We ran DFT-PBE on an Al_Ga^0 center (site 1 of 3) in ordered Ga0.5Al0.5N (Cm, no. 8) (48 atoms per supercell) and found that its mean radial displacement of the defect's first coordination shell (positive outward) is -0.054 Å and its largest atomic shift in the host crystal is 0.060 Å.